Calculated properties

monoclinic ZrO2 [P21/c, #14], Ge_Zr center, total magnetic moment 0 μB for q = 0 and 1 μB for q = -1; DD-r²SCAN (remark: one charge is never the lowest (negative U); the host also self-traps holes; such values missed their lab check); classical (Franck-Condon) emission energy for radiative hole capture at charge -1: 2.31 eV
reaction tmm* → CH2C(CH)CH2* + H* on Si-terminated tetragonal WSi2(112), tmm: trimethylenemethane; optB88-vdW//rev-vdW-DF2 (remark: the same calculation in rev-vdW-DF2 missed its lab check); energy barrier for the surface reaction from the adsorbed initial state: 1.37 eV
diamond cubic Si, Ag hopping between interstitial positions, path: the lowest for long-range travel, charge +1; PBEsol (remark: the same calculation in r2SCAN missed its lab check); lowest principal value of the migration dipole tensor, P_saddle − ⟨P_ground⟩ with the ground state averaged over its orientations (positive when it dilates the lattice): -0.9 eV; middle principal value of the elastic dipole difference between the transition state and the orientational average of the ground state, positive for expansion: 3.6 eV; highest principal value of the activation elastic dipole tensor (saddle point minus orientation-averaged ground state, positive for expansion): 3.6 eV
hydroxylated m-HfO2(-111) slab with 2.3 singly coordinated and 2.3 bridge-bonded OH groups per nm² of surface, surface Hf atom (bonded to 6 O, and to F of the adsorbate; 1.6 Å below the adsorbate-free surface's top heavy atom) beside reacted CF2 (split into CHF (with H from the slab, on O) and F (on Hf)), at a coverage of 0.76/nm²; r²SCAN on r²SCAN+rVV10 geometries (remark: other products may be lower); ground-state QTAIM charge of Hf: 2.67 e; QTAIM charge of Hf in the presence of the core hole, including the hole's charge: 2.83 e
wurtzite AlN [P63mc], B on Al's site, charge 0, atom: N with 1 B at 1.68 Å and 3 Al at 1.93 to 1.94 Å, 1.7 Å from the defect; r²SCAN ΔSCF (remark: such values missed their lab check); N 1s BE shift vs. pristine crystal: 0.23 eV; initial-state contribution to the N 1s core-level shift relative to the perfect crystal: 0.37 eV; screening contribution to the N 1s binding-energy shift with respect to the pristine crystal: -0.14 eV
gas-phase dissociation Si(OMe)3 → Si(OMe)2 + OCH3; PBE0-D3(BJ)//ωB97X-D3(BJ) (remark: not checked against measurements); 0 K bond dissociation energy: 2.76 eV
P42/nmc ZrO2 containing 12.5 cation% Gd, 6.25 cation% Si and compensating vacancies on 3.12% of O sites, 0 GPa, Zr26Gd4Si2O62 quasirandom supercell, single configuration; LDA (remark: not checked against measurements; the tetragonal cell is distorted, and is tetragonal only on average; 4f levels left out); calculated band gap (counting any defect levels): 3.7 eV
gas-phase conversion of Ir(acac)(cod) to IrH(SiH3)(acac)(cod) via oxidative addition of SiH4, acac: acetylacetonate, cod: 1,5-cyclooctadiene; r²SCAN-D4//ωB97X-D3(BJ) (remark: the same calculation in ωB97M-V missed its lab check on transition metals' reaction enthalpies); H(products) − H(reactants) at 298 K: -42.5 kJ/mol
Ni/Si-terminated NiSi(111) with one Si atom 2.5 Å below the surface replaced by Mo, lattice constants ordered b < a < c; rev-vdW-DF2 (remark: this method missed its lab check on pure metals; a whole plane shifted sideways, so it may depend on the slab's size); energy to replace one silicon atom with molybdenum using the elemental solids as reservoirs: 2.23 eV; impurity segregation energy, E(this site) − E(same site type 4.9 Å deep): -0.45 eV
H-free amorphous silicon oxycarbide (9% C) with one extra In atom, in the +3 charge state, mean over the most stable site of each cell; r2SCAN (remark: this method missed its lab check; the glass is a bond-switching model); nearest-neighbor distance of In: 2.28 Å
the aqueous equilibrium [Co(C6H4O2)(H2O)4] + C6H4O2²⁻ ⇌ [Co(C6H4O2)2]²⁻ + 4 H2O, ligand, in any protonation state: catecholate; PBE0-D3(BJ)/SMD//B3LYP-D4 with no outer waters (remark: the same calculation in ωB97M-V/SMD missed its lab check; the method's mean absolute error on like measurements is 8.8 log units); log10 of the stability constant at 25 °C: 22.5
[Ni(OH)3(H2O)3]⁻ in aqueous solution, distorted octahedral, triplet; ωB97M-V/SMD//B3LYP-D4 with no outer waters; IAO charge on Ni: 1.36 e; IAO charge per coordinated OH group (avg.): -0.76 e; mean q_IAO per H₂O ligand: -0.03 e; q_IAO(most positive H): 0.416 e; spin population ρ_s(Ni): 1.76
a-Si3N4 surface bearing 4.3 NH2 groups and 4.3 NH groups per nm², reaction N-H* + Hf(MeCp)2Me(OMe) → N-Hf(MeCp)2Me* + MeOH (Hf(MeCp)2Me(OMe) = methoxo(methyl)bis(methylcyclopentadienyl)hafnium) at a full inhibitor layer of acetic acid (bound by AcOH + NH2* → C2H3O2* + NH3; 4.3 per nm²), less one molecule per cell,, lateral cell area: 1.16 nm²; HSE06-D3(BJ)//r²SCAN+rVV10 (remark: not checked against measurements; a spectator ligand has slipped on or left its metal; its edge-sharing tetrahedra may be unusually reactive; one patch of a glass that a learned potential made; the slab has a lower form); E_TS − E(separated reactants): 1.38 eV; energy barrier with respect to the adsorbed state: 2.49 eV; shift of the transition-state energy by the inhibitor, inhibited less uninhibited surface, each at its best site: 1.62 eV; reaction energy to the adsorbed products, relative to the separated reactants: 1.02 eV; E(separated products) − E(separated reactants): 1.38 eV
H-covered Si(001)-2×1, reaction H* + H* → H2(g) (recombinative desorption) at the two atoms of one dimer (Si-H and Sn-H), 2.36 nm² slab cell; rev-vdW-DF2//r²SCAN+rVV10 (remark: r2SCAN+rVV10 missed its lab check on barriers; a higher saddle may lie on the way; the surface rearranged as it relaxed); activation energy E_a: 1.65 eV; activation energy of the reverse reaction starting from the adsorbed products: 0.55 eV
SiO2 over Si3N4 (model #2), Si atom (bonded to 3 N at 1.87 to 1.97 Å; 0.0 Å from the defect's centre; 2.3 Å into the amorphous Si3N4 from the interface) at a Si dangling bond (backed by three N) (charge -1; 2.3 Å into the amorphous Si3N4 from the interface) in a stack; PBEsol ΔSCF on HSE06 geometries (remark: atoms' shifts narrowly missed their lab check; one small model of the interface; the frozen core made Si's shifts 12% too large in test molecules); Si 2p core-level shift with respect to the mean binding energy in the interior of a-Si3N4 without the defect: -1.72 eV; initial-state contribution to the Si 2p core-level shift relative to the mean line position inside defect-free amorphous Si3N4: -1.59 eV; final-state term in ΔE_B(Si 2p), taking the interior mean of the defect-free amorphous Si3N4 as zero: -0.13 eV
gas-phase reaction WOF2 → WF2 + O; a collision-limit estimate on ωB97M(2)//PBE0-D3(BJ) with Lindemann falloff (remark: not checked against measurements; spin-orbit coupling is treated only roughly; a ground state's spin is unsure); upper-limit log10 k (k in s⁻¹) at 300 °C with 100 Pa of N2 as bath gas: -53.0
the reaction MoO2Br2* → MoOBr2* + O* on Mo(110) precovered with 8.0 O per nm², 1.12 nm² cell; RPBE//rev-vdW-DF2 (remark: the layer rearranges into a higher form than its reference, and a lower one may exist; it may split as it lands; the barrier may be far too high, as the path may not begin at the reactant's lowest pose; the saddle has no imaginary mode on a rigid slab); energy barrier for the surface reaction from the adsorbed initial state: 0.48 eV
CdS [P63mc], slip by 1/3[2-1-10] on (0001), in the shuffle set; HSE06 on r²SCAN geometries (remark: not checked against measurements); unstable stacking fault energy γ_usf with in-plane relaxation also allowed: 555 mJ/m²
antipolar orthorhombic (Pbca) Hf0.5Zr0.5O2 with Ta on 3.12% of the cation sites and N on 1.56% of the anion sites, stress-free, one quasi-random Zr16Hf15TaO63N cell; r²SCAN+rVV10; volume/cation: 33.21 Å^3
pair of neutral K and Y atoms in vacuum, lowest electronic state located, positive if the negative end points away from Y; scalar-relativistic r²SCAN; dipole moment at a separation of 0.6 Å: 0.52 D; dipole moment at a separation of 0.7 Å: 1.54 D; dipole moment at a separation of 0.8 Å: 1.53 D; dipole moment at a separation of 0.9 Å: 1.03 D; dipole moment at a separation of 1 Å: 0.89 D; dipole moment at a separation of 1.1 Å: -0.06 D
reaction SiI* → I* + Si* on Si-terminated MnP-type RhSi(011) (axes b < a < c); rev-vdW-DF2 (remark: this method missed its lab check); energy barrier for the surface reaction from the adsorbed initial state: 0.13 eV
gaseous TaCl3(OCH2CF3), name: trichloro(2,2,2-trifluoroethoxo)tantalum; ωB97M-V//ωB97X-D3(BJ) (remark: not checked against measurements); adiabatic ionization energy: 6.76 eV
gaseous Zr(NH2)3(NMe2); PBE0-D3(BJ); dipole moment: 0.34 D; HOMO eigenvalue: -6.16 eV; calculated HOMO-LUMO separation: 5.76 eV; ZPE: 404.8 kJ/mol; standard absolute molar entropy, 298 K: 468 J/(mol K); harmonic IR peak position of the most intense band: 611 cm⁻¹
bulk Al2O3 [R-3c], etch reaction 1/2 Al2O3(s) + 3 HCl(g) + 2 NH3(g) → AlCl3(NH3)2(g) + 1.5 H2O(g); r²SCAN+rVV10; energy change of the overall reaction per etched atom: -1.17 eV
4H-SiC, N_i-N_C associate, 4H polytype, charge +1, spin 1/2, on the quasi-cubic site of C, about Cs symmetry, nucleus: Si with 4 C at 1.80 to 1.88 Å, 1.8 Å from the atom with the most spin, mean of 2 alike; r²SCAN on HSE06 geometries; net unpaired spin inside the atomic Voronoi polyhedron: 0.004 electrons
product complex of the gas-phase silylation Al(CH3CH(CH3)O)(CH3)2 + Si2H6 → Al(CH3CH(CH3)O)(SiH3)(CH3) + SiH3CH3, 2S+1 = 1; r²SCAN-D4//ωB97X-D3(BJ) (remark: not checked against measurements); relative enthalpy ΔH at 298 K (isolated reactants taken as zero): -25.9 kJ/mol
the reaction Ti(HBr)N* → TiN* + HBr* on N/Ti-terminated TiN(100); r²SCAN+rVV10//rev-vdW-DF2 (remark: the same calculation in rev-vdW-DF2 missed its lab check; freeing the products takes more than this barrier; only an estimate, as no saddle converged; a reactant or product has no intact minimum); energy barrier for the surface reaction from the adsorbed initial state: 0.20 eV
the gas-phase ion-pair formation e⁻ + Se2 → Se⁺ + Se⁻ + e⁻, parent molecule: diselenium; CCSD(T)//ωB97X-D3(BJ) (remark: not checked against measurements); reaction threshold energy from thermochemistry at 0 K: 10.84 eV
c-In2O3, N_i center, charge +1, spin 1, about C1 symmetry, nucleus: O with 4 In at 2.16 to 2.26 Å, 2.78 Å from the atom with the most spin; DD-PBE0 on HSE06 geometries; Fermi contact hyperfine coupling a_iso of ¹⁷O: -6.65 MHz; uniaxial hyperfine constant b of the oxygen-17 nucleus (A∥ = a + 2b): -2.20 MHz; ¹⁷O NQCC: 2.10 MHz; net unpaired spin inside the atomic Voronoi polyhedron: 0.040 electrons
gas-phase ion-pair formation e⁻ + SiMe(OEt) → Si(OEt)⁺ + CH3⁻ + e⁻; CCSD(T)//ωB97X-D3(BJ) (remark: not checked against measurements); reaction threshold energy from thermochemistry at 0 K: 9.17 eV
aqueous cleavage of the Si-O bond of Si(C3H7)(OH)2-OSiH3 (a cluster model of a low-k film or a silane's monolayer) by water (helped by H3PO4), microsolvated by 3 extra waters, 1 mol/L etchant, associative route; LC-ωPBE-D3(BJ)/SMD//B3LYP-D4 (remark: this method missed its lab check); largest free energy barrier at 25 °C measured from the reactants or any preceding minimum: 90.0 kJ/mol; common logarithm of the transition-state theory (TST) rate per bond per second in 1 molar etchant at 25 °C: -3.0
galena (PbS) [Fm-3m, #225], Ta_i center; HSE06 + a hydrogenic model with r²SCAN's band mass (remark: a lower state may be missing; spin-orbit coupling matters here, and is left out; less sure for a partly filled d or f shell; this method missed its lab check); (+4/+3) charge transition level above the VBM: 0.79 eV; (+4/+3) charge transition level below the CBM: 0.02 eV; (+3/+2) charge transition level above the VBM: 0.80 eV; (+3/+2) charge transition level below the CBM: 0.00 eV; (+2/+1) charge transition level above the VBM: 0.80 eV; (+2/+1) charge transition level below the CBM: 0.00 eV